Compound  Space group  System  Theory  Remark  Result
p(2×1)-O/Mo(110) (0.5 ML, threefold hollow)  -  C atom (in C2H5O; bonded to 3 H and C) of reacted SiMe3(OEt) (split into C3H9Si (on O) and C2H5O (on Mo)), adsorbed at a surface density of 0.89 × 10¹⁴ per cm²  r2SCAN on r2SCAN+rVV10 geometries  other products may be lower  net Bader charge of the carbon atom in the ground state 0.00 e; final-state partial charge on C from Bader analysis, including the charge of the core hole -1.16 e; Bader electron gain ΔN of the adsorbate in response to core ionization (overestimates the transferred charge) 0.31
the gas-phase dissociative ionization e⁻ + PdOCl → PdCl + O⁺ + 2 e⁻  -  -  B2GP-PLYP-D3(BJ)//ωB97X-D3(BJ)  not checked against measurements  thermodynamic energy threshold E_thr at 0 K 16.02 eV
gas-phase dissociative ionization e⁻ + BMe(OH)2 → BMe(OH)⁺ + OH + 2 e⁻  -  -  PBE0-D3(BJ)//ωB97X-D3(BJ)  not checked against measurements  thermodynamic energy threshold E_thr at 0 K 12.39 eV
gas-phase dissociative ionization e⁻ + CoCl(tmeda) → CoCl + tmeda⁺ + 2 e⁻  -  tmeda: tetramethylethylenediamine  PBE0-D3(BJ)//ωB97X-D3(BJ)  not checked against measurements; the double hybrid and the other functionals disagree  thermodynamic energy threshold E_thr at 0 K 8.94 eV
hexagonal vanadium aluminium carbide  P63/mmc  interstitial Co (Co_i) diffusion  r2SCAN meta-GGA  not checked against measurements  activation energy for migration within the (001) plane 0.42 eV; upper bound on the migration barrier for three-dimensional diffusion 5.10 eV; dissolution energy of Co at the rate-limiting saddle point (reference: bulk cobalt) 2.75 eV
clean NiAl(110)  -  surface Ni atom (bonded to H, 6 Al and 4 Ni, and to Si of the adsorbate; level with the adsorbate-free surface's top heavy atom; one of 2 alike) beside intact adsorbed SiH2(NMe2)2, adsorbed at a surface density of 1.08 × 10¹⁴ per cm²  r2SCAN ΔSCF on r2SCAN+rVV10 geometries  its lab check passed, but had no case like this  Ni 2p3/2 binding energy (referenced to the Fermi level, calibrated to one measured line) 853.38 eV; ΔE_B(Ni 2p3/2) relative to the substrate line 0.51 eV; initial-state contribution to the substrate-referenced nickel 2p3/2 binding-energy shift 0.51 eV; Ni 2p3/2 final-state shift vs. the substrate line 0.00 eV
the gas-phase ion-pair formation e⁻ + ZnH(vinyl) → ZnH⁺ + C2H3⁻ + e⁻  -  -  CCSD(T)//ωB97X-D3(BJ)  not checked against measurements  thermodynamic energy threshold E_thr at 0 K 10.74 eV
a-HfO2 with a surface OH coverage of 6.7 per nm²  -  reaction Hf(NMe2)4 → HfC8H24N4(H)* (in which the surface's O-H bond parts, with what it took from the surface in brackets; Hf(NMe2)4 = tetrakis(dimethylamido)hafnium) at a full inhibitor layer of methoxytrimethylsilane (bound by SiMe3(OMe) + H* → SiC3H9* + CH4O; 2.5 per nm²), 1.19 nm² supercell, gas pressure 10 Pa  transition-state theory on optB88-vdW//r2SCAN+rVV10  not checked against measurements; a product has no bond to the surface, and might desorb; an unconfirmed saddle; one patch of a glass that a learned potential made; the product can fall back, so it assumes a further step that takes 1 s; with estimated vibrations  log10 of the net rate per site in s⁻¹ at 150 °C, ignoring competing reactions -10.0; log10 of the net rate per site in s⁻¹ at 250 °C, ignoring competing reactions -12.1; log10 of the net rate per site in s⁻¹ at 350 °C, ignoring competing reactions -13.5
H on Se's site in free-standing monolayer 2H-MoSe2  -  -  rev-vdW-DF2  such values missed their lab check  (+/0) level relative to the valence band maximum 0.34 eV; donor ionization energy (+/0) 1.15 eV; (+1/0) transition level referenced to vacuum -5.19 eV; acceptor ionization energy (0/−) 1.26 eV; (0/−) level's depth below the conduction band minimum 0.24 eV; (0/-1) transition level referenced to vacuum -4.28 eV
Mg segregant at the coincidence interface between Cu(111) and β-Si3N4(0001)  -  Γ = 1/0.50 atoms/nm², 9:1 interface supercell, twisted by 0°, Si3N4 lattice strained -0.3% and -0.3%  DFT (PBEsol)  the same calculation in r2SCAN missed its lab check; an idealized interface, with no sites tried inside the Si3N4; the conductor would break within itself first; the fracture surfaces are metastable; includes a transfer of charge that parted faces wouldn't have  free-surface minus interface segregation energy per solute atom (Rice-Wang, negative = embrittling), with the solute on the Si3N4 fracture surface -0.75 eV
near-interfacial V_O defect with one Cl atom added, a-Al2O3 on a-InGa3Zn2O8  -  z = 0.7 Å into amorphous Al2O3, with z = 0 at interface 1  HISS  one site in one model; a lower structure may be missing; not checked against measurements  passivation reaction energy at the midgap Fermi level of amorphous InGa3Zn2O8, chemical potential set by Cl2 molecules (negative if exothermic) 0.21 eV; ΔE_pass for HCl → passivated defect + 1/2 H2, E_F at midgap of a-InGa3Zn2O8 (negative = exothermic) 1.23 eV
α-cristobalite SiO2(101) with 4.9 single Si-OH groups per nm²  -  reaction O-WF5* + BEt3 → O-WEtF4* + BEt2F (ligand swap with a co-reactant; following O-H* + WF6 → O-WF5* + HF; the grafted W is bonded to one O of the surface), periodic surface cell, 1.63 nm²  r2SCAN+rVV10  not checked against measurements  adsorption energy before reaction (negative if bound) -0.59 eV; reaction energy after desorption of the gaseous product, relative to the separated reactants 0.03 eV; overall reaction energy at the best site found, separated reactants to separated products -0.03 eV; energy of reaction from isolated reactants to adsorbed products, before any product desorbs -0.35 eV; desorption energy of the gaseous product 0.38 eV
a-Si:H with 10 at.% H (H12Si108 model)  -  one HF molecule, at the minimum-energy site of one simulation cell, centre 2.43 Å from the closest atom of the guest-free glass, closest contact H···H = 1.60 Å  r2SCAN+rVV10  not checked against measurements; a learned potential made the glass; for the intact gas, which may also react with the glass  incorporation energy E_inc (free-gas reference, negative means bound) -0.41 eV; ΔZPE of dissolution 0.04 eV
a free-standing (01-12) film of 8 cation layers cut from α (corundum, R-3c) Al2O3  -  indexed on a 4.8 × 4.8 × 13.0 Å cell, with 1 × (O added as a peroxide) on each face per 24 Å² cell  r2SCAN+rVV10  not checked against measurements; the k-mesh can miss a band edge  ionisation potential averaged over the two faces 7.33 eV; electron affinity E_vac − E_C (avg. of both sides) 2.99 eV; calculated bandgap (counting any surface states) 4.35 eV
fluorinated wurtzite ZnO(0001), with 5.6 bridging F per nm²  -  etch step *ZnF + HF(g) → *ZnF-F + H (on 1 O) (HF splitting its H-F bond), at a site with one O that starts bonded to Zn at 1.93, Zn at 1.93, Zn at 1.93 and Zn at 1.98 Å, 1.08 nm² cell  rev-vdW-DF2//r2SCAN+rVV10  not checked against measurements; other bonds change too; the polar slab has an unscreened field  energy of the same dissociation (from the separated reactants to its lowest product found, which may be bonded otherwise than in the equation) -0.70 eV
bare W(110) surface  -  reaction Mo(CO)6 → Mo(CO)5* + CO* at a full inhibitor layer of ethanethiol (bound by EtSH → C2H5S* + ½ H2; 6.1 per nm²), 1.48 nm² supercell, gas pressure 10 Pa  transition-state theory on r2SCAN+rVV10  not checked against measurements; the inhibitors move aside, over an unknown barrier; with estimated vibrations  Arrhenius activation energy of the surface reaction starting from the adsorbed state at 250 °C 2.27 eV; log10 of the frequency factor for reaction of the adsorbed molecule in s⁻¹ at 250 °C 10.0; log10 of the surface reaction rate constant relative to the adsorbed state, k in s⁻¹, T = 250 °C -11.9; decadic logarithm of the reverse reaction rate constant, k in s⁻¹, at 250 °C -6.7; log10 of the reactive uptake coefficient at 250 °C -25.9